gaseous GeMeI3 (name: triiodo(methyl)germane) was studied in binary-encounter-Bethe (BEB) theory on Hartree-Fock orbitals with an ωB97M-V threshold (remark: not checked against measurements), where its maximum total ionisation cross section by electron impact equals 21.2 Å² and its position of the maximum in the electron ionisation cross-section equals 56 eV. The reaction Hf(NMe2)4 → C8H23HfN4* + H* (by C-H scission; Hf(NMe2)4 = tetrakis(dimethylamido)hafnium) at a full inhibitor layer of ethanethiol (bound by EtSH → C2H5S* + ½ H2; 6.3 per nm²), less one molecule per cell, on bare Ru(0001) (1.57 nm² cell, gas at 10 Pa) was studied in transition-state theory on optB88-vdW//r2SCAN+rVV10 (remark: not checked against measurements; with estimated vibrations), where its Arrhenius parameter E_a for the rate constant from the adsorbed state at 250 °C equals 1.67 eV, its log10 k_fwd (k_fwd in s⁻¹, adsorbed reactant) at 250 °C equals -7.5 and its log10 of the reactive sticking probability at 250 °C equals -19.7. Within PBEsol on r2SCAN geometries, Co_i in a-SiOCN:H (11% H) (total charge +2, E_F halfway between the band edges, sample mean over cells with the metal at each cell's lowest-energy site) (remark: not checked against measurements; the glass is a bond-switching model) is found to have a solution energy relative to bulk Co of 4.99 eV and a dissolution energy with respect to a free Co atom of -0.83 eV. Within HSE06 (relaxed in HSE06), an O vacancy in amorphous In-Ga oxide (In:Ga = 1:5) (180-atom sample no. 1, Fermi level at the conduction band minimum, against ½O2) (remark: a learned potential made the glass; not checked against measurements) is found to have a min. E_f over sites (charge state +2) of 2.94 eV and a min. E_f over sites (charge state 0) of 2.97 eV.